Formula, System, Method, Remark, Result
CH2CHCH2(ads) → CH2CHCH(ads) + H(ads) on CoSi2(110) with mixed Co/Si termination, -, rev-vdW-DF2, this method missed its lab check, activation barrier from the adsorbed reactant 0.66 eV
unmodified rhodium (111), "ordered monolayer of the alkyne C10H18 (R-C≡CH → RCC* + ½ H2, R = octyl), molecules packed at 4.02 per nm², 1 to a cell", r2SCAN+rVV10 on rev-vdW-DF2 geometries, this kind of calculation missed its lab check; such changes were mostly too negative, change in work function on coating -1.45 eV